{"compound": "Ba7Zr(BO3)6", "space_group": "#148", "system": "v_{O} defect, on the 18f position with (x, y, z) = (0.04, 0.87, 0.17)", "method": "HSE06 hybrid DFT", "transition level above valence band (+2/+1) [eV]": 2.95, "transition level below conduction band (+2/+1) [eV]": 2.79, "transition level above valence band (+1/0) [eV]": 3.39, "transition level below conduction band (+1/0) [eV]": 2.35, "transition level above valence band (0/-1) [eV]": 5.34, "transition level below conduction band (0/-1) [eV]": 0.41}
{"compound": "lanthanum monosilicide (021) surface", "space_group": "#63", "system": "outermost layer La, subsurface Si", "method": "r2SCAN meta-GGA", "outer atoms move out from slab middle (La) [Å]": -0.01}